| Formula | Symmetry | Theory | Result |
|---|---|---|---|
| NaLi2UCl6 | R3, No. 146 | r2SCAN+U | energy above the hull (EAH) 44 meV atom⁻¹; density ρ 3.38 g/cc |
| LaYFe2Ge4 | Pm, No. 6 | r2SCAN | logarithmic volume derivative of the magnetic moment 1.53; incompressibility K 87.7 GPa |
| double perovskite Cs2BiCuCl6 | - | r2SCAN+rVV10 shifted to the HSE06 gap | RI (long-wavelength limit) 2.12; ion-clamped dielectric constant 4.48; real refractive index (589 nm) 2.28; direct absorption onset at α = 1 μm⁻¹ 3.19 eV; calculated E_onset − E_g 1.10 eV; direct absorption onset at α = 10 μm⁻¹ 3.22 eV |
| Mn2ZnGe | P4/mmm, No. 123 | r2SCAN | density of electronic states at ε_F 0.33 per eV per atom |
| CuCoPdS4 | Imma, No. 74 | HSE06 | calculated smallest direct gap 1.18 eV; calculated electronic band gap E_g with SOC included 0.38 eV; calculated smallest same-k valence-to-conduction gap with SOC 1.18 eV |
| Ba4SrAl5Ge | P-6m2, No. 187 | r2SCAN | CIE 1976 lightness 77; redness (a*) 0.00; yellowness (b*) 4; CIELAB chroma C* 4 |
| Ba2CaAg3Sb4 | P-4m2 | r2SCAN+rVV10 | reflectance at 450 nm 43 %; reflectance at 550 nm 38 %; reflectance at 633 nm 34 %; reflectance at 650 nm 34 % |
| La2Ag4Ga3Al | P-4m2 | r2SCAN | ε_2^inter(3 eV) 7.8; ε_2^inter(5 eV) 7.4 |
| C15H12Br2N2O3 | Cc, No. 9 | r2SCAN+rVV10 | energy above the hull (EAH) 325 meV atom⁻¹; cohesive energy E_c 4.98 eV/atom; density ρ 1.97 g/cc |
| Ni3RhGe2 | Pmc21, No. 26 | r2SCAN | electron occupation of the 4p subshell per germanium atom 3.0; normalized first moment of the occupied Ge 4p projected density of states about E_F -4.58 eV |
| RbLiCmO3 | Cmcm, No. 63 | r2SCAN | net magnetisation 6 μB per formula unit; J_s 0.73 T; electron spin polarisation at ε_F 100 % |
| Ba3Au4P2 | C2/m, No. 12 | r2SCAN+rVV10 | free-carrier plasma frequency 3.36 eV; rms Fermi velocity ⟨v_F²⟩^(1/2) 7.82 ×10⁵ m/s; resistivity–mean free path product (ρλ) 35.0 ×10⁻¹⁶ Ω m²; ω_p,min 0.69 eV; max. plasma freq. 4.57 eV; resistivity scaling figure of merit ρλ for the best axis 20.2 ×10⁻¹⁶ Ω m² |
| Sr2AcSbO6 | P21/c, No. 14 | r2SCAN | hole effective mass m_h* normal to the (001) plane 1.1 m_e; hole mass along the a-axis 4.1 m_e; effective mass of holes in the b direction 4.8 m_e |
| Cs2HoYSe4 | P2/m, No. 10 | r2SCAN+rVV10 | nearest-neighbour Ho–Se distance 2.87 angstrom; nearest-neighbour Y–Se distance 2.88 angstrom; nearest-neighbour Cs–Se distance 3.55 angstrom |
| FeInO | P4/mmm, No. 123 | r2SCAN+rVV10 | average QTAIM charge of Fe 1.25 e; average QTAIM charge of In 0.07 e; average QTAIM charge of O -1.32 e |
| KPbAlCl6 | P312, No. 149 | r2SCAN+rVV10 | nearest-neighbour Al–Cl distance 2.34 angstrom; nearest-neighbour Pb–Cl distance 2.87 angstrom; nearest-neighbour K–Cl distance 3.10 angstrom |
| HfTiMoCu | F-43m, No. 216 | r2SCAN | density of electronic states at ε_F 0.73 per eV per atom |
| SrLa2Te3 | P-3m1, No. 164 | r2SCAN+rVV10 | ε_2^inter(0.5 eV) 6.2; ε_2^inter(0.75 eV) 13; ε_2^inter(1 eV) 18; ε_2^inter(1.25 eV) 5.5; ε_2^inter(1.5 eV) 2.9; ε_2^inter(2 eV) 3.5 |
| Mo2Al | P-3m1, No. 164 | r2SCAN | average imaginary part of the interband relative permittivity (800–2500 nm) 21 |
| La3Au2As4 | C2/m, No. 12 | r2SCAN+rVV10 | average volume per atom 24.6 Å³/atom |
| Cs2MgSe2 | Ibam, No. 72 | r2SCAN + SOC | r2SCAN band gap with spin-orbit coupling 2.98 eV |
| CaBi2Al2O7 | R32, No. 155 | r2SCAN | linear pressure coefficient of E_g -29.7 meV/GPa; calculated ∂E_g/∂(ln V) 1.91 eV; calculated direct band gap deformation potential ∂E_g,dir/∂ln V 1.92 eV; incompressibility K 64.4 GPa |
| TaV2Co5 | I4/mmm, No. 139 | r2SCAN | ε_2^inter(0.5 eV) 47; ε_2^inter(0.75 eV) 30; ε_2^inter(1 eV) 30; ε_2^inter(1.25 eV) 25; ε_2^inter(1.5 eV) 26; ε_2^inter(2 eV) 29 |
| GdTiSbO6 | P312, No. 149 | r2SCAN | electron effective mass m_n* (density of states) 1.2 m_e; effective density of states for electrons at room temperature 3.4e+19 cm⁻³; energy separation to the next conduction band of the same spin 0.60 eV; spin splitting between the conduction band edges 0.00 eV; m_h* 4.0 m_e; m_dh* 7.8 m_e |